Within HISS+SOC, Sc3AsS3 [P21/m, No. 11] is found to have a cell volume per atom of 20.4 A^3/atom.